Compound & Space group & System & Functional & VBM depth below vacuum [eV] \\
\hline
trigonal cesium hexachlorocerate(IV) (Cs2CeCl6) & P-3m1, no. 164 & (0001) slab, 18.0 Å thin film & PBEsol & 6.94 \\
Ca3SnSe4 & - & (110) film, approximately 12 Å thick, {100} in cubic notation & r²SCAN & 4.16 \\